Compound & Symmetry & System & Method & Result \\
\hline
Ta₂WSi₃C₆ & P3m1 & - & DFT (PBEsol) & density of states within about 0.4 eV of the Fermi level 0.261 states/eV per atom \\
Cd₂Y₄Au₄ZnAgIn₆ & Imm2 & - & r2SCAN+rVV10 & density of states within about 0.4 eV of the Fermi level 0.308 states/eV per atom \\
Rh₆CuNiGa₈ & I4/mmm & - & DFT (r2SCAN) & density of states within about 0.4 eV of the Fermi level 0.354 states/eV per atom \\
Hf₆Co₄Cu₅Au & Amm2 & -2.4% strain applied along the [001] axis & DFT (PBEsol) & density of states within about 0.4 eV of the Fermi level 0.750 states/eV per atom; energy relative to the unstrained cell 3.901 meV/atom; uniaxial stress, positive in tension -3.394 GPa \\
Pd₂Cu₁₃ & P-1 & - & DFT (PBEsol) & density of states within about 0.4 eV of the Fermi level 0.325 states/eV per atom; shear modulus (Hill average) 56.39 GPa; Young's modulus (Hill average) 152.7 GPa; Poisson's ratio (Hill average) 0.354; longitudinal speed of sound in a polycrystal 5.054 km/s; transverse speed of sound in a polycrystal 2.405 km/s \\
RhSn2 & Pnma & - & optB86b-vdW & density of states within about 0.4 eV of the Fermi level 0.476 states/eV per atom \\
HfTiTa2Si8 & P2 & +4.5% shear strain between [001] and [010] & DFT (PBEsol) & density of states within about 0.4 eV of the Fermi level 0.272 states/eV per atom; energy relative to the unstrained cell 9.145 meV/atom; shear stress 4.416 GPa \\
Zr6GeSb2 & P-6 & - & AM05 & density of states within about 0.4 eV of the Fermi level 0.645 states/eV per atom \\
MgMnCoPt & P-42m & -1% (100) biaxial strain & r2SCAN+rVV10 & density of states within about 0.4 eV of the Fermi level 0.627 states/eV per atom; spin polarisation near the Fermi level -37.42 %; largest spin moment on one atom 3.721 μB \\
Ti₄NbW₃Cu₄ & P-1 & - & DFT (r2SCAN) & density of states within about 0.4 eV of the Fermi level 0.636 states/eV per atom \\
TiNb₃Co₇Cu & R3m & - & AM05 & density of states within about 0.4 eV of the Fermi level 1.394 states/eV per atom \\
Ta₁₁Cr & Cmmm & +0.8% (001) biaxial strain & SCAN+rVV10 & density of states within about 0.4 eV of the Fermi level 1.241 states/eV per atom \\
ZrTi₂SnS₈ & C2/m & shear strain of +4.5% between the [010] and [001] directions & DFT (LDA) & density of states within about 0.4 eV of the Fermi level 0.228 states/eV per atom; energy relative to the unstrained cell 2.519 meV/atom; shear stress 0.882 GPa \\
Co₄Zn & I4/m & 120° magnetic spiral & DFT (PBEsol) & density of states within about 0.4 eV of the Fermi level 2.014 states/eV per atom \\
HfTiIr₄Zn₂ & P4/mmm & ordering with P4/mmm symmetry, 100% of pairs unlike & DFT (PBEsol) & density of states within about 0.4 eV of the Fermi level 0.230 states/eV per atom \\
NbPd₄Au₃ & I4/mmm & - & DFT (PBEsol) & density of states within about 0.4 eV of the Fermi level 0.569 states/eV per atom \\
AgRu₂Al₃In & Amm2 & (001)-plane biaxial strain: +3.6%, cell clamped out of plane & hybrid DFT (HSE06) & density of states within about 0.4 eV of the Fermi level 0.225 states/eV per atom \\
Sn₂Hg₆Se₆TeS & Imm2 & - & DFT (PBEsol) & density of states within about 0.4 eV of the Fermi level 0.301 states/eV per atom \\
AgCo5Al6 & Cmmm & - & DFT (PBEsol) & density of states within about 0.4 eV of the Fermi level 0.500 states/eV per atom; spin polarisation near the Fermi level 14.55 %; shear modulus (Hill average) 80.13 GPa; Young's modulus (Hill average) 208.1 GPa; largest spin moment on one atom 0.487 μB; Poisson's ratio (Hill average) 0.298 \\
Ag₆BiSbTe₄Se₄ & P1 & - & DFT (r2SCAN) & density of states within about 0.4 eV of the Fermi level 0.389 states/eV per atom \\
Sc₂MnCdC & P4/mmm & - & DFT (r2SCAN) & density of states within about 0.4 eV of the Fermi level 0.435 states/eV per atom; largest spin moment on one atom 3.140 μB \\
GePbC2 & P3m1 & - & TPSS & density of states within about 0.4 eV of the Fermi level 0.122 states/eV per atom \\
TiPt3S4Se4 & P3m1 & at 1 GPa & BEEF-vdW & density of states within about 0.4 eV of the Fermi level 0.298 states/eV per atom \\
CoPt₄Ni₃Si₄ & Pm & -1.5% (001) biaxial strain & DFT (r2SCAN) & density of states within about 0.4 eV of the Fermi level 0.272 states/eV per atom; energy relative to the unstrained cell 5.314 meV/atom; mean in-plane stress, positive in tension -4.465 GPa \\